Relaxed structures from a DFT study of these cases:
- solid Y(C17H29)(C8H8); molecular crystal
- gaseous Y(C17H29)(C8H8)

They can include metastable forms, forms that only their symmetry keeps from distorting, and reference structures, such as a clean host or a free molecule. Many lattices were held, and may come from another functional.

The crystal (Y(C17H29)(C8H8)), relaxed in rev-vdW-DF2 with the lattice free:
{"group": "P2_1/c", "cell": {"a": 10.065, "b": 21.494, "c": 13.127, "beta": 130.35}, "sites": [["C", "4e", 0.0225, 0.5736, 0.1869], ["C", "4e", 0.0355, 0.6122, 0.0138], ["C", "4e", 0.0423, 0.1849, 0.3818], ["C", "4e", 0.0614, 0.1183, 0.4325], ["C", "4e", 0.1102, 0.6011, 0.6758], ["C", "4e", 0.2524, 0.1009, 0.5398], ["C", "4e", 0.2585, 0.5308, 0.5293], ["C", "4e", 0.2722, 0.2193, 0.8091], ["C", "4e", 0.2723, 0.2402, 0.2239], ["C", "4e", 0.2752, 0.5513, 0.9027], ["C", "4e", 0.2814, 0.6016, 0.822], ["C", "4e", 0.2872, 0.6651, 0.8794], ["C", "4e", 0.2877, 0.698, 0.5014], ["C", "4e", 0.2888, 0.7369, 0.5892], ["C", "4e", 0.2889, 0.0452, 0.1902], ["C", "4e", 0.3231, 0.0567, 0.6438], ["C", "4e", 0.3869, 0.5007, 0.6688], ["C", "4e", 0.394, 0.1221, 0.55], ["C", "4e", 0.4, 0.2189, 0.2175], ["C", "4e", 0.4019, 0.1849, 0.9258], ["C", "4e", 0.4157, 0.6767, 0.4952], ["C", "4e", 0.4186, 0.7286, 0.2059], ["C", "4e", 0.4478, 0.5916, 0.8415], ["C", "4e", 0.4895, 0.5395, 0.3351], ["C", "4e", 0.4933, 0.5491, 0.7822], ["H", "4e", 0.0005, 0.611, 0.6735], ["H", "4e", 0.0134, 0.525, 0.1565], ["H", "4e", 0.024, 0.1418, 0.5751], ["H", "4e", 0.0345, 0.5638, 0.9859], ["H", "4e", 0.043, 0.077, 0.271], ["H", "4e", 0.0828, 0.5564, 0.6256], ["H", "4e", 0.0966, 0.6969, 0.1968], ["H", "4e", 0.1017, 0.2193, 0.463], ["H", "4e", 0.1056, 0.1898, 0.3384], ["H", "4e", 0.1109, 0.6375, 0.6168], ["H", "4e", 0.1408, 0.2246, 0.1384], ["H", "4e", 0.141, 0.2107, 0.7737], ["H", "4e", 0.1577, 0.5575, 0.8915], ["H", "4e", 0.1601, 0.6767, 0.4245], ["H", "4e", 0.1615, 0.5849, 0.2663], ["H", "4e", 0.1623, 0.7389, 0.5647], ["H", "4e", 0.1637, 0.5619, 0.5188], ["H", "4e", 0.1643, 0.6723, 0.8602], ["H", "4e", 0.1728, 0.6266, 0.0897], ["H", "4e", 0.1854, 0.0055, 0.9517], ["H", "4e", 0.1869, 0.0227, 0.1852], ["H", "4e", 0.2253, 0.0813, 0.1118], ["H", "4e", 0.2476, 0.031, 0.6626], ["H", "4e", 0.2746, 0.5038, 0.8718], ["H", "4e", 0.3029, 0.7039, 0.833], ["H", "4e", 0.3308, 0.5581, 0.508], ["H", "4e", 0.3433, 0.1915, 0.1274], ["H", "4e", 0.3471, 0.1557, 0.959], ["H", "4e", 0.3633, 0.643, 0.4149], ["H", "4e", 0.3701, 0.7074, 0.2521], ["H", "4e", 0.3791, 0.0689, 0.2876], ["H", "4e", 0.3842, 0.1567, 0.4846], ["H", "4e", 0.3897, 0.5554, 0.0097], ["H", "4e", 0.3927, 0.668, 0.9884], ["H", "4e", 0.3943, 0.5647, 0.2405], ["H", "4e", 0.4183, 0.5115, 0.3566], ["H", "4e", 0.4324, 0.0741, 0.084], ["Y", "4e", 0.453, 0.1643, 0.7617]]}

A free molecule (25 C, 37 H and 1 Y atoms), relaxed in rev-vdW-DF2:
63
pbc="F F F"
H 2.414 -0.771 3.181
H 3.995 0.012 2.967
H 3.282 -0.934 1.631
H 2.965 2.206 3.696
H 1.354 1.443 3.835
H 1.57 2.882 2.807
H 3.601 1.169 0.127
H 4.276 2.022 1.542
H 2.913 2.729 0.648
H -1.151 -2.45 2.535
H -2.529 -3.212 1.726
H -1.002 -2.975 0.836
H -3.672 -0.581 -0.468
H -2.553 -1.885 -0.943
H -3.885 -2.207 0.192
H -3.876 -1.26 2.52
H -2.427 -0.421 3.142
H -3.501 0.401 1.991
H -2.611 0.088 -2.058
H -1.295 1.019 -2.805
H -2.946 1.679 -2.779
H -3.841 2.801 -0.724
H -3.801 1.238 0.113
H -2.993 2.646 0.839
H -0.37 3.068 -1.841
H -1.073 3.796 -0.367
H -2.016 3.732 -1.876
H 3.008 -3.033 0.032
H 1.029 -3.996 -0.436
H 4.142 -1.255 -0.753
H -0.637 -3.581 -1.9
H 3.763 0.31 -2.327
H -0.999 -2.037 -3.501
H 2.102 0.72 -3.797
H 0.141 -0.269 -4.294
H 0.399 -1.163 2.205
H 0.785 2.472 -0.106
C 3.052 -0.241 2.456
C 2.047 1.948 3.143
C 3.344 1.781 1.006
C -1.682 -2.523 1.576
C -3.13 -1.461 -0.105
C -3.058 -0.569 2.252
C -2.211 1.099 -2.196
C -3.211 2.134 -0.112
C -1.295 3.182 -1.253
C 2.374 1.037 1.938
C -2.218 -1.156 1.095
C -1.903 1.817 -0.865
C 2.513 -2.569 -0.824
C 1.265 -3.175 -1.119
C 3.226 -1.447 -1.318
C 0.217 -2.913 -2.037
C 2.989 -0.461 -2.31
C -0.01 -1.941 -3.045
C 1.943 -0.202 -3.231
C 0.707 -0.824 -3.542
C 0.181 -0.348 1.519
C 0.383 1.551 0.307
C 1.064 0.721 1.234
C -1.051 -0.195 0.8
C -0.924 1.032 0.03
Y 0.829 -0.68 -0.989

A free molecule (25 C, 37 H and 1 Y atoms), relaxed in rev-vdW-DF2:
63
pbc="F F F"
H -2.952 2.312 1.571
H -4.473 1.399 1.677
H -3.522 1.372 0.167
H -3.611 0.273 3.771
H -2.047 1.126 3.629
H -2.081 -0.652 3.73
H -3.571 -1.227 0.312
H -4.502 -1.076 1.826
H -3.004 -2.03 1.799
H 0.692 3.602 0.554
H 2.195 3.837 -0.352
H 0.847 2.935 -1.094
H 3.691 0.552 -0.207
H 2.678 1.149 -1.547
H 3.794 2.246 -0.701
H 1.833 2.544 2.477
H 3.092 1.309 2.266
H 3.37 2.966 1.672
H 0.675 -3.487 0.622
H 1.096 -3.038 2.301
H 2.296 -3.836 1.255
H 3.381 -2.72 -0.617
H 1.761 -2.417 -1.286
H 2.923 -1.081 -1.135
H 2.782 -1.181 2.744
H 3.714 -0.474 1.405
H 3.889 -2.197 1.782
H 0.939 1.748 -3.592
H 1.648 -0.38 -3.809
H -0.997 2.725 -2.967
H 0.726 -2.405 -3.49
H -3.011 1.975 -2.301
H -1.275 -3.156 -2.781
H -3.928 -0.051 -1.969
H -3.206 -2.179 -2.146
H -0.787 2.231 0.883
H -0.774 -2.067 1.372
C -3.451 1.379 1.265
C -2.604 0.228 3.322
C -3.485 -1.122 1.405
C 1.384 3.119 -0.15
C 3.099 1.403 -0.56
C 2.612 2.174 1.791
C 1.477 -3.1 1.27
C 2.553 -1.991 -0.648
C 3.166 -1.367 1.728
C -2.698 0.143 1.782
C 1.99 1.817 0.422
C 2.013 -1.74 0.776
C 0.143 1.022 -3.408
C 0.589 -0.318 -3.544
C -1.074 1.635 -3.018
C 0.009 -1.595 -3.339
C -2.343 1.162 -2.599
C -1.252 -2.069 -2.895
C -2.92 -0.115 -2.386
C -2.467 -1.455 -2.499
C -0.453 1.196 0.91
C -0.447 -1.052 1.161
C -1.278 0.094 1.239
C 0.888 0.763 0.642
C 0.894 -0.68 0.815
Y -0.625 -0.179 -1.303

A free molecule (25 C, 37 H and 1 Y atoms), relaxed in rev-vdW-DF2:
63
pbc="F F F"
H 2.58 -2.92 -1.163
H 4.074 -2.866 -0.204
H 3.422 -1.367 -0.92
H 2.871 -4.029 1.691
H 1.343 -4.027 0.763
H 1.393 -3.31 2.393
H 3.492 -0.317 1.462
H 4.134 -1.87 2.065
H 2.686 -1.16 2.812
H -0.88 -2.055 -2.972
H -2.205 -1.122 -3.685
H -0.722 -0.286 -3.156
H -3.608 0.532 -0.796
H -2.399 1.248 -1.892
H -3.677 0.185 -2.528
H -3.684 -2.283 -2.043
H -2.299 -3.037 -1.204
H -3.471 -2.069 -0.286
H -2.651 1.976 0.264
H -1.457 2.541 1.452
H -3.161 2.351 1.926
H -4.065 0.103 2.552
H -3.88 -0.391 0.86
H -3.162 -1.383 2.149
H -0.668 1.197 3.326
H -1.381 -0.403 3.684
H -2.362 1.075 3.84
H 2.313 0.857 -3.456
H 0.33 1.916 -3.665
H 3.898 0.756 -1.862
H -0.88 3.294 -2.355
H 4.141 1.609 0.202
H -0.632 4.156 -0.297
H 2.898 2.93 1.541
H 0.92 3.998 1.327
H 0.557 -1.95 -1.522
H 0.592 -0.35 2.496
C 3.147 -2.318 -0.437
C 1.965 -3.444 1.462
C 3.21 -1.307 1.855
C -1.422 -1.101 -2.911
C -2.991 0.342 -1.681
C -2.938 -2.141 -1.243
C -2.352 1.913 1.317
C -3.367 -0.349 1.828
C -1.579 0.585 3.241
C 2.34 -2.077 0.848
C -2.08 -0.887 -1.528
C -2.062 0.47 1.78
C 2.095 1.512 -2.608
C 0.848 2.174 -2.738
C 3.089 1.443 -1.6
C 0.085 3.037 -1.911
C 3.242 1.981 -0.297
C 0.244 3.584 -0.613
C 2.464 2.817 0.544
C 1.221 3.486 0.409
C 0.257 -1.428 -0.616
C 0.275 -0.589 1.484
C 1.045 -1.336 0.557
C -1.002 -0.766 -0.434
C -0.995 -0.238 0.921
Y 0.858 1.107 -0.431
